DFT results

Formula, Case, Method, Remark, Result
anion-doped polar o-HfO2 with 3.12% of the anion sites occupied by N and 1.56% of the O sites vacant as charge compensation, "(111) film, +2% biaxial strain, Hf32O61N2 supercell, uniform switching with polar and spacer layers exchanging roles", r2SCAN+rVV10, not checked against measurements; another path to the same state is lower, activation barrier for ferroelectric switching 83.8 meV per formula unit
"Sr/Nb co-substituted Pca2₁ HfO2 (Sr on 3.12% of cation sites, Nb on 6.25% of cation sites)", "all stresses relaxed to zero, one SQS model Hf29Nb2SrO64, homogeneous (not domain-wall) switching with polar and spacer layers swapped", HSE06 on r2SCAN+rVV10 geometries, "not checked against measurements; may be too low, as this method's own top may lie elsewhere; another path to the same state is lower", activation barrier for ferroelectric switching 34.0 meV per formula unit
polar orthorhombic (Pca21) ZrO2 with N on 3.12% of the anion sites and Cl on 3.12% of the anion sites, "stress-free, Zr32O60N2Cl2 cell, uniform polarization reversal with the polar and spacer layers swapping roles", DFT (PBEsol), not checked against measurements, "activation barrier for ferroelectric switching 71.5 meV per formula unit; energy of the switched state relative to the initial state, with the dopant sites unchanged 68.8 meV per formula unit; spontaneous polarization P_s (half the switched charge along c) 41.1 μC cm⁻²"
"wurtzite AlN alloyed with In and La at 12.5% and 12.5% of the cation sites, respectively", "zero external stress, single Al36In6La6N48 SQS cell, lowest-lying free (unconstrained) switching path found, 48-f.u. cell", DFT (PBEsol), not checked against measurements, activation barrier for ferroelectric switching 50.2 meV per formula unit